First-principles data

Ta2WRu9 in P4/mmm, neutral Ru vacancy (site 3 of 4), 48-atom cell, from the pure elements by DFT (r2SCAN) -> formation energy 2.57 eV
ScZrRuAg in No. 99, neutral V<sub>Zr</sub>, 32-atom cell, chemical potentials of the pure elements by PET-OMat-S (machine-learned potential) -> formation energy 1.77 eV
Li<sub>2</sub>ScMnSe<sub>4</sub> in No. 10, neutral V<sub>Mn</sub>, 32-atom cell, chemical potentials of the pure elements by r2SCAN+rVV10 (remark: doubtful: it includes the strain energy of another functional's geometry) -> formation energy 3.40 eV
Ta<sub>3</sub>W<sub>2</sub>Mo in No. 65, neutral Mo<sub>Ta</sub> (next to 2 Mo and 6 W), 36-atom cell, chemical potentials of the pure elements by N12 (remark: doubtful: it includes the strain energy of another functional's geometry) -> formation energy 0.02 eV
YWO<sub>4</sub> in No. 15, neutral V<sub>W</sub>, 24-atom cell, chemical potentials of the pure elements by DFT (r2SCAN) -> formation energy 5.35 eV
MgPt<sub>3</sub> in No. 221, neutral V<sub>Pt</sub>, 32-atom supercell, Pt-rich conditions by hybrid DFT (HSE06) (remark: doubtful: it includes the strain energy of another functional's geometry) -> formation energy 2.02 eV
Sc<sub>3</sub>PdAg<sub>3</sub>O<sub>8</sub> in No. 12, neutral Sc<sub>Ag</sub> (site 2 of 2), 30-atom cell, chemical potentials of the pure elements by DFT-PBEsol -> formation energy -5.40 eV
BaAuAl<sub>2</sub>Ge in No. 107, neutral Al<sub>Au</sub>, 25-atom cell, chemical potentials of the pure elements by r2SCAN+SOC -> formation energy 1.42 eV